At the LMBJ level, SrMg3Si2 (Pn-3m) (remark: doubtful: the gap is so narrow that the bands may be inverted) shows an effective mass of electrons of 0.18 m_e.
According to LDA, TiRb2F4Cl2 (C2/m) (remark: doubtful) has an effective mass of electrons of 7.33 m_e.
At the r²SCAN level, AlInBAs3 (Cm) (remark: doubtful) shows an effective mass of electrons of 0.28 m_e.
According to PBEsol, CsNa2H3 (Immm) has an effective mass of electrons of 0.50 m_e.
At the PBEsol level, AgSr2As (R-3m) shows an effective mass of electrons of 0.22 m_e.
According to LDA, AlInTe3 (Cc) has an effective mass of electrons of 0.24 m_e.
At the PBEsol level, RhLaLiSb (F-43m) shows an effective mass of electrons of 0.45 m_e.
According to HSE06, RaB2H6 (R3m) has an effective mass of electrons of 0.89 m_e.
At the PBEsol level, Pb3ZnS3Te (R3m) shows an effective mass of electrons of 0.40 m_e.
According to r²SCAN, AgMgCsTe2 (Cmme) has an effective mass of electrons of 0.37 m_e.
At the HSE06+D3(BJ) level, MgHg2Cl6 (C2/m) shows an effective mass of electrons of 0.42 m_e.
At the r²SCAN level, CdZn2C3N6 (C2/m) (remark: doubtful) shows an effective mass of electrons of 0.69 m_e.
According to BEEF-vdW, Pb3Sb2S4Te2 (R-3m) has an effective mass of electrons of 0.14 m_e.
At the mBEEF level, PbCdSSe (R3m) shows an effective mass of electrons of 0.75 m_e.
At the r²SCAN level, Nb2LiKO6 (R3m) shows an effective mass of electrons of 0.88 m_e.
According to PBEsol, Ca3S2Se (P-3m1) has an effective mass of electrons of 0.39 m_e.
According to vdW-DF2, ZnCd3Ca2O6 (C2) has an effective mass of electrons of 0.31 m_e.
According to r²SCAN+D3(BJ)-ATM, CaBa3Se4 (P4/mmm) has an effective mass of electrons of 0.43 m_e.
According to r²SCAN, Cu2MgGeTe3Se (Cm) (remark: doubtful) has an effective mass of electrons of 0.30 m_e.
At the PBEsol level, Zn2CdHgTe4 (P-4m2) shows an effective mass of electrons of 0.04 m_e.
According to PBEsol, CdCaO2 (R-3m) has an effective mass of electrons of 0.28 m_e.
At the r²SCAN level, Na2GaF5 (P4/mmm) shows an effective mass of electrons of 0.58 m_e.
According to HSE06, MgGe2Zn2O5 (R3m) has an effective mass of electrons of 0.73 m_e.
At the HSE06 level, HgGePAs (I212121) (remark: doubtful: the gap is so narrow that the bands may be inverted) shows an effective mass of electrons of 0.02 m_e.
According to PBEsol+D3(BJ), CsO4I (F-43m) has an effective mass of electrons of 0.54 m_e.
According to r²SCAN, AgAu2PS4 (I-42m) has an effective mass of electrons of 0.12 m_e.
According to r²SCAN+SOC, Ga2InSc3N6 (P3m1) has an effective mass of electrons of 0.38 m_e.
At the HSE06 level, LiScRhSb (F-43m) shows an effective mass of electrons of 0.41 m_e.
According to PBEsol, ZnCd5S3Se3 (R3) has an effective mass of electrons of 0.09 m_e.
According to r²SCAN, ZnBeTe2 (Cm) (remark: doubtful) has an effective mass of electrons of 0.41 m_e.
At the PBEsol level, BaCdAsH (P4/nmm) shows an effective mass of electrons of 0.23 m_e.
At the HSE06 level, Ba2CdSeO6 (Fm-3m) shows an effective mass of electrons of 0.24 m_e.